{"compound": "HfS2 (P-3m1) with Br replacing 5.56% of the S atoms, i.e. 1.7×10²¹ Br atoms per cm³", "system": "periodically doped bulk layered solid, neutral dopants, cell held at the pristine r2SCAN+rVV10 size and shape, no spin-orbit interaction", "method": "LAK on r2SCAN+rVV10 geometries", "remark": "the same calculation in HSE06 missed its lab check", "optical effective mass (undoped host with as many electrons in rigid bands) [m_e]": 0.752, "unscreened plasma energy (undoped host with as many electrons in rigid bands) [eV]": 1.74}
{"compound": "GaAlAs2:S (P-4m2, [S] = 6.8×10²⁰ cm⁻³, 3.12% of As sites)", "system": "ordered alloy, neutral dopants in a periodic supercell, undoped r2SCAN lattice parameters, without SOC", "method": "TASK on r2SCAN geometries", "remark": "the same calculation in HSE06 missed its lab check", "optical effective mass (undoped host with as many electrons in rigid bands) [m_e]": 0.337, "unscreened plasma energy (undoped host with as many electrons in rigid bands) [eV]": 1.67}
{"compound": "AlSb (F-43m) with C on 6.25% of the Sb sites (1.1×10²¹ cm⁻³)", "system": "periodic array of neutral dopants, at the undoped r2SCAN+rVV10 lattice, no spin-orbit coupling", "method": "LAK on r2SCAN geometries", "remark": "the same calculation in HSE06 missed its lab check", "optical effective mass (undoped host with as many holes in rigid bands) [m_e]": 0.446, "unscreened plasma energy (undoped host with as many holes in rigid bands) [eV]": 1.82}
{"compound": "2H-WSe2 (P63/mmc) with a substitutional P_Se density of 6.7×10²⁰ cm⁻³ (2.08% of the Se sublattice)", "system": "periodically doped bulk layered solid, neutral dopants, cell held at the pristine r2SCAN+rVV10 size and shape, no spin-orbit interaction", "method": "r2SCAN on r2SCAN+rVV10 geometries", "remark": "the same calculation in HSE06 missed its lab check", "optical effective mass (undoped host with as many holes in rigid bands) [m_e]": 0.858, "unscreened plasma energy (undoped host with as many holes in rigid bands) [eV]": 1.04}
{"compound": "H-substituted cubic SrTiO3 (Pm-3m) ([H] = 6.2×10²⁰ cm⁻³, 1.23% of O sites)", "system": "neutral dopants in a periodic supercell, undoped r2SCAN lattice parameters, without SOC", "method": "TASK on r2SCAN geometries", "remark": "the same calculation in HSE06 missed its lab check", "optical effective mass (undoped host with as many electrons in rigid bands) [m_e]": 0.748, "unscreened plasma energy (undoped host with as many electrons in rigid bands) [eV]": 1.07}
{"compound": "S-doped AlP (F-43m, 6.25% of P sites substituted, 1.5×10²¹ cm⁻³)", "system": "neutral dopants in a periodic supercell, undoped r2SCAN lattice parameters, without SOC", "method": "LAK on r2SCAN geometries", "remark": "the same calculation in HSE06 missed its lab check", "optical effective mass (undoped host with as many electrons in rigid bands) [m_e]": 0.484, "unscreened plasma energy (undoped host with as many electrons in rigid bands) [eV]": 2.08}
{"compound": "InAlP2:Be (P-4m2, [Be] = 3.4×10²⁰ cm⁻³, 3.12% of In sites)", "system": "ordered alloy, neutral dopants in a periodic supercell, undoped r2SCAN lattice parameters, without SOC", "method": "LAK on r2SCAN geometries", "remark": "the same calculation in HSE06 missed its lab check", "optical effective mass (undoped host with as many holes in rigid bands) [m_e]": 0.636, "unscreened plasma energy (undoped host with as many holes in rigid bands) [eV]": 0.859}
{"compound": "2H-MoS2 (P63/mmc) with 12.5% of the Mo atoms replaced by Ti (2.3×10²¹ cm⁻³)", "system": "periodically doped bulk layered solid, neutral dopants, cell held at the pristine r2SCAN+rVV10 size and shape, no spin-orbit interaction", "method": "LAK on r2SCAN+rVV10 geometries", "remark": "the same calculation in HSE06 missed its lab check", "optical effective mass (undoped host with as many holes in rigid bands) [m_e]": 1.09, "unscreened plasma energy (undoped host with as many holes in rigid bands) [eV]": 2.42}